| Compound | Method | Remark | Result |
|---|---|---|---|
| MgSiAs2 (101) [I-42d] on ZnSe (110) [F-43m] | r2SCAN+rVV10 | - | work of separation 0.715 J/m2; shortest interatomic distance across the interface 2.36 angstrom; interface dipole -0.0357 eV |
| AuSn (0001) [P63/mmc] on CdF2 (111) [Fm-3m] | r2SCAN+rVV10 | this method failed a lab check: work of separation | work of separation 0.0843 J/m2 |